Computed values

compound & space group & case & lab value & method & remark & result \\
\hline
HfSiW & P4/nmm & - & - & r2SCAN-L & - & electronic DOS in a window of about ±0.4 eV centered on the Fermi energy 0.550 states/eV per atom \\
Br4Cs3Fr & Cmmm & under biaxial strain of -1.5% in the (010) plane & - & r2SCAN+D3(BJ)-ATM & - & lowest zone-centre optic mode frequency (negative when imaginary) 19.86 cm-1; mean high-frequency relative permittivity 2.534; static refractive index n(0) averaged over directions 1.592 \\
beta′-molybdenum trioxide & - & ε_biax = +2% in the (001) plane, all other strains zero & unstrained MoO3 (Pnma): electronic permittivity 5 (300 K, average over directions), refractive index 2.3 & PBEsol & doubtful & mean high-frequency relative permittivity 5.933; static refractive index n(0) averaged over directions 2.436 \\
AuLaSSrTe2 & Cmcm & - & - & PBEsol & - & lowest zone-centre optic mode frequency (negative when imaginary) 29.63 cm-1 \\